Calculated properties

With DFT-r2SCAN, we obtain for tetragonal MgSc3Fe2 [P4/mmm, No. 123] (remark: doubtful: two programs disagree under PBEsol) a density of states within about 0.4 eV of the Fermi level of 0.882 states/eV per atom.
Calculations on L12 NiAu3 with HSEsol (remark: doubtful: it includes the strain energy of another functional's geometry) yield an energy relative to the P4/mmm structure of 49.97 meV/atom.
Calculations on wurtzite GaAs [P63mc] with PET-MAD-S 1.6 (machine-learned potential) yield a lowest optical phonon at the zone centre (negative if imaginary) of 63.29 cm⁻¹.
Calculations on rhombohedral InAl3As2Sb2 [R3m, No. 160] ((0001) biaxial strain, ε = -3%) with r2SCAN+SOC yield an energy relative to the unstrained cell of 21.33 meV/atom and a mean in-plane stress, positive in tension of -4.314 GPa.
With DFT-r2SCAN, we obtain for trigonal TiSi3C4 [P3m1, No. 156] an energy of formation of -0.28 eV/atom.
With AM05, we obtain for orthorhombic Sc3CoPd2Ag3Zn3 [Imm2, No. 44] a net moment of 0.05 μB/atom.
With N12-SX, we obtain for tetragonal Ge [P4_32_12, No. 96] a calculated smallest direct gap of 0.987 eV.
With LAK, we obtain for hexagonal Mg4Pd2SnGe [P-6m2, No. 187] (remark: doubtful: it includes the strain energy of another functional's geometry) an energy of formation of -0.31 eV/atom.
With DFT-PBEsol, we obtain for Cs2RbTlF4 [P2/m] a shear modulus (Hill average) of 11.94 GPa, a Young's modulus (Hill average) of 31.55 GPa, a Poisson's ratio (Hill average) of 0.321, a longitudinal speed of sound in a polycrystal of 2.871 km/s and a transverse speed of sound in a polycrystal of 1.474 km/s.
Calculations on monoclinic Hf3Zn2CdGa6 [C2/m, No. 12] with DFT-HSE06 yield a density of states within about 0.4 eV of the Fermi level of 0.245 states/eV per atom and an energy of mixing from HfZnGa2 and HfCdGa2 in the P4/mmm structure of 8.910 meV/atom.
With r2SCAN-L, we obtain for SrCa2PbTe3Se [Pm] an energy of formation of -1.58 eV/atom.
Calculations on orthorhombic TiMo6Ga [Amm2, No. 38] with PET-OMat-S (machine-learned potential) yield a shear modulus (Hill average) of 76.75 GPa, a Young's modulus (Hill average) of 204.2 GPa, a Poisson's ratio (Hill average) of 0.330, a longitudinal speed of sound in a polycrystal of 5.750 km/s, a transverse speed of sound in a polycrystal of 2.896 km/s and an elastic Debye temperature of 385.9 K.
Calculations on tetragonal Be2SnSiP4 [I-4, No. 82] with SG4 yield a calculated smallest direct gap of 1.072 eV.
Calculations on monoclinic Sn2Si3Ge3 [Cm, No. 8] with DFT (LDA) yield a shear modulus (Hill average) of 49.33 GPa, a Young's modulus (Hill average) of 120.5 GPa, a highest zone-centre vibration of the computed cell of 468.1 cm⁻¹, an energy of mixing from SnSi3 and SnGe3 in the Cm structure of -3.310 meV/atom, a Poisson's ratio (Hill average) of 0.221 and a Vickers hardness (empirical estimate) of 7.449 GPa.
With DFT-HSE06, we obtain for tetragonal Cd2SSe [P-4m2, No. 115] a calculated smallest direct gap of 1.750 eV.
With r2SCAN+D3(BJ), we obtain for trigonal HfSSe [P3m1, No. 156] (under an applied pressure of 1 GPa) a lowest optical phonon at the zone centre (negative if imaginary) of 21.62 cm⁻¹.
Calculations on tetragonal BAl2P2As [I-4m2, No. 119] with RPA@r2SCAN yield an energy of formation of -0.39 eV/atom.
Calculations on rhombohedral HgIn4Sb4S [R3m, No. 160] with DFT-PBEsol (remark: without LO-TO splitting) yield a top optical phonon of 292 cm-1.
With PET-OMat-S (machine-learned potential), we obtain for monoclinic Fe6Co4NiPt [C2/m, No. 12] (remark: without LO-TO splitting) a top optical phonon of 291 cm-1.
Calculations on tetragonal Mo2Ru [I4/mmm, No. 139] with DFT-HSE06 yield a lowest optical phonon at the zone centre (negative if imaginary) of -64.12 cm⁻¹.
With revTPSS, we obtain for 1T-PdSe2 a density of states within about 0.2 eV of the Fermi level of 0.398 states/eV per atom and a mean Fermi velocity of 5.446 10⁵ m/s.
With SevenNet-l3i5 (machine-learned potential), we obtain for LiNbO3-type ZnSnO3 [R3c, No. 161] (+2.25% axial strain along [0001] at fixed cross-section) an energy relative to the unstrained cell of 4.159 meV/atom and a uniaxial stress, positive in tension of 4.998 GPa.
Calculations on rhombohedral BaPdZn2 [R-3m, No. 166] (using the BaCuZn2 cell parameters) with DFT (LDA) yield a calculated band gap of 0.00 eV.
With SG4, we obtain for tetragonal AuZn [P4/nmm, No. 129] a density of states within about 0.4 eV of the Fermi level of 0.309 states/eV per atom.